Simulation summary

Q: What does DFT-HSE06 give for Rb2RhF6 in P-3m1, trigonal?
A: The computed E_gap is 2.32 eV.

Task: estimate the DFT-r2SCAN result for CaIrSi in P4/nmm, tetragonal.
Answer: computed E_gap 0.00 eV

Task: estimate the DFT-r2SCAN result for Rh7Pd in Fm-3m, cubic.
Answer: computed E_gap 0.00 eV

Q: What does DFT-HSE06 give for NiPd5S in P4/mmm, tetragonal?
A: The computed E_gap is 0.00 eV.